DFT results

Crystal  Symmetry  Case  Method  Remark  Result
4H-CSi  #186  B substitutional on C adjacent to a Mg substitutional on Si (B_{C}–Mg_{Si}), 4H polytype, charge 0, spin 1/2, on the hexagonal site of Si and the quasi-cubic site of C, about C1 symmetry, nucleus: Si with 4 C at 1.86 to 1.88 Å, 1.86 Å from the atom with the most spin  PBEsol on HSE06 geometries  this charge is never the stable one; the isotropic part lacks core polarization  ²⁹Si a_iso 12.5 MHz; anisotropic ²⁹Si hyperfine constant b (A∥ = a + 2b) 0.20 MHz
clean monoclinic ZrO2(-111) surface  -  surface O atom (bonded to 3 Zr, and to Hf of the adsorbate; 0.8 Å below the adsorbate-free surface's top heavy atom) beside the adsorbed product of the step Hf(NMe2)3* → Hf(NMe2)2* + NMe2* (earlier: Hf(NMe2)4 dissociates at its bond to NMe2), surface concentration Γ = 0.75 nm⁻²  r2SCAN ΔSCF on r2SCAN+rVV10 geometries  its lab check passed, but had no case like this; the product may have lower forms  O 1s BE (vs. E_vac of the adsorbate-free surface, one-point calibration to experiment) 535.56 eV; XPS chemical shift of O 1s from the substrate component 0.41 eV; O 1s CLS in the initial-state approximation, relative to the substrate peak 0.32 eV; O 1s XPS shift due to final-state effects, measured from the substrate's own peak 0.09 eV
amorphous In-Ga-Zn-O (In:Ga:Zn = 1:4:1)  -  Ga atom (bonded to 5 O; 2.37 Å from the defect) at interstitial H (charge -1; as a hydroxyl; nearest metals Ga at 2.4 Å, Zn at 2.5 Å, Ga at 2.8 Å, In at 2.8 Å and Zn at 3.0 Å)  r2SCAN  not checked against measurements; a learned potential made the glass; metals trap two of the electrons, and in HSE06 such forms are almost never as stable as charge +1; without the cell's charged background, about 0.2 eV higher per unit of positive charge; with the core hole its sign may differ  Ga 1s binding energy shift in the initial-state approximation, relative to the Ga mean in the pristine film -0.10 eV; defect-induced initial-state shift in the Ga 1s binding energy of the same atom -0.07 eV
silicon-doped AlP (F-43m) with a dopant concentration of 7.6×10²⁰ atoms/cm³ (3.12% of the phosphorus replaced)  -  without spin-orbit coupling, r2SCAN cell size and shape kept as before doping, periodically spaced neutral dopants, local point group -43m  r2SCAN  not checked against measurements; another form is close in energy, and other methods may prefer it; its carriers are neither clearly free nor bound; the valence band edge is ill-defined  theoretical mean in-gap impurity-band position ⟨EIB⟩ − E_VBM (minority spin) 0.24 eV; theoretical minority-spin in-gap impurity band minimum (energy above the VBM) 0.10 eV; theoretical energy from the top of the valence band to the top of the minority-spin impurity band within the bandgap 0.36 eV; degree of filling of the minority-spin dopant band in the forbidden gap 53 %; Si contribution to the minority-spin impurity band in the band gap 22 %; fraction of the minority-spin in-gap impurity band localized on the nearest neighbors of Si 16 %
gas-phase reaction Ru(C2H5)Cp(CO)2 + Si(OH)(OSiH3)3 → Ru(C2H5)(OH)(CO)2 + Si(OSiH3)3(cyclo[CHCHCHCHCH])  -  second reactant: a molecular model of a lone silanol; surface modeled: silica  r2SCAN-D4//ωB97X-D3(BJ)  not checked against measurements  ΔHr(T = 298 K) 247.4 kJ/mol
gas-phase reaction SiHCl2N(CH3)2 + HCl → SiCl3N(CH3)2 + H2  -  -  PW6B95-D3(BJ)//ωB97X-D3(BJ)  -  ΔHr(T = 298 K) -82.2 kJ/mol
single indium vacancy near the interface of fully strained In0.5Ga0.5As on (001)-oriented InP  -  In0.5Ga0.5As side of interface 1, depth 2.2 Å, 4 As first neighbours  HSE06  one site in one model; the defect moves or rebonds away from this site  total spin moment in charge state 0 1 μB; nearest As–As spacing across the vacancy for q = 0 2.50 angstrom; peak single-atom spin from Hirshfeld population analysis, on Ga, in the 0 charge state 0.34 μB
gas-phase reaction (CH3C5H4)Rh(C6H8) + CH3OH → Rh(CH3O)(C6H8) + CH3C5H5  -  MeCpH: 1-methylcyclopentadiene, chd: 1,3-cyclohexadiene  PW6B95-D3(BJ)//ωB97X-D3(BJ)  the same calculation in ωB97M-V missed its lab check on activation energies; the saddle lies below the separated products  activation enthalpy at 298 K relative to the separated reactants on the singlet surface 138.1 kJ/mol